DFT results

compound; space group; theory; calculated lowest direct bandgap [eV]
Mg3ZnO4; Imm2; WC; 2.753